DFT results

Crystal  Space group  Method  Computed lowest direct band-gap energy E_dir [eV]  experiment
zinc blende barium sulfide  -  HSE03  4.163  BaS (phase not stated): smallest direct gap 3.94 eV (2 K, at X)
C3Si2  R3m  revPBE  1.674  -